r²SCAN predicts that tetragonal Al2MgSe4 (I-4) has an ε(0) of 7.4.
r²SCAN predicts that cubic barium hexafluorosilicate (BaSiF6) (Fm-3m) (+4.5% equibiaxial strain in (001), other strain components zero) has an ε(0) of 6.3.
r²SCAN predicts that tetragonal V2ScYO8 (I-4) has an ε(0) of 20.8.
GGA-PBEsol predicts that Hf3N4 (C2/m) (-2.25% biaxial strain in the (001) plane, other dimensions held) (remark: doubtful) has an ε(0) of 37.0. As measured, Hf3N4 (amorphous) has a static permittivity of 30 (film, grown by atomic layer deposition).
GGA-PBEsol predicts that chalcopyrite cadmium silicon phosphide (+2% equibiaxial strain in (100), other strain components zero) has an ε(0) of 13.9.
GGA-PBEsol gives orthorhombic Pt2Rb3CsH4 (Amm2) (remark: doubtful) an ε(0) of 9.8.
r²SCAN predicts that triclinic MgCaLi2Br4Cl2 (P1) has an ε(0) of 8.6.
r²SCAN predicts that monoclinic CaK2I4 (C2/m) has an ε(0) of 6.6.
r²SCAN gives hexagonal PdSrO3 (P6322) an ε(0) of 11.0.
GGA-PBEsol predicts that rhombohedral TlScS2 (R-3m) has an ε(0) of 28.9.
GGA-PBEsol predicts that orthorhombic SnSi5C6 (Pmm2) (remark: doubtful) has an ε(0) of 11.1.
r²SCAN predicts that zinc-blende cadmium sulfide (+2.4% axial strain in the [111] direction) has an ε(0) of 9.2. Experiment gives unstrained CdS (P63mc) a static permittivity of 9.5 (single crystal, surface-wave substrate).
r²SCAN predicts that orthorhombic TaBa2RbO5 (Immm) (-0.8% biaxial strain parallel to (010)) (remark: doubtful: two programs disagree under PBEsol) has an ε(0) of 26.4.
GGA-PBEsol predicts that rhombohedral RaLi4Sb2 (R-3m) (remark: doubtful) has an ε(0) of 19.1.
GAM gives rhombohedral SrBa2Li3P3 (R32) (remark: doubtful) an ε(0) of 34.8.
r²SCAN gives tetragonal TiCdCu2S4 (I-42m) (-1.5% axial strain in the [100] direction) (remark: doubtful) an ε(0) of 13.1.
r²SCAN gives monoclinic AlLuSi2O7 (C2) an ε(0) of 10.3.
r²SCAN gives orthorhombic Ca2CO4 (Pnma) (constrained to the Ca2SiO4 lattice) an ε(0) of 15.5.
r²SCAN gives ZnAlBS4 (I-4) an ε(0) of 7.7.
GGA-PBEsol predicts that Mg2Zn4Se5Te (P3) has an ε(0) of 9.4.
GGA-PBEsol predicts that orthorhombic CdCa3O4 (Cmmm) has an ε(0) of 16.3.
GGA-PBEsol gives cubic silver hexafluorophosphate (AgPF6) (Fm-3m) an ε(0) of 4.2.
GGA-PBEsol gives rhombohedral NiCaF6 (R-3) (+3% axial strain in the [1-100] direction) an ε(0) of 6.1.
r²SCAN predicts that CsCP (R3m) has an ε(0) of 4.5.